Computed values

Task: estimate the GGA-PBE result for a neutral O vacancy (4-fold site) in ScAlO3 (C2/m) (30-atom cell).
Answer: mean radial displacement of the defect's first coordination shell (positive outward) -0.057 Å and greatest distance moved by any host atom 0.139 Å

Task: estimate the GGA-PBEsol result for P substituting for Te in wurtzite MgTe (P63mc) (1 in 18).
Answer: a 4.535 Å, c-axis length 7.375 Å, ⟨d⟩ from the doped site to its 4 NNs 2.487 Å and change in cell volume per atom -1.728 %

Q: What does GGA-PBEsol give for Mn2FeNi (No. 123)?
A: The lowest zone-center optical phonon frequency (negative if imaginary) is 202.4 cm⁻¹.

Task: estimate the GGA-PBEsol result for neutral interstitial oxygen in scandium orthoniobate (No. 4) (24 atoms per supercell, pure elements as reference) (remark: doubtful: it includes the strain energy of another functional's geometry).
Answer: E_form 0.2 eV